Simulation summary

hybrid DFT (HSE06) predicts that interstitial H near the interface of SiO2 on relaxed Si0.25Ge0.75(001) (site 1.8 Å into the Si0.25Ge0.75 layer from interface 2, +1 charge state bonded to 1 Ge + 1 Si, -1 charge state bonded to 1 Si) (remark: one site in one model; this method missed its lab check; includes rebonding) has a ΔQ (+1/-1) of 7.7 amu^½ Å.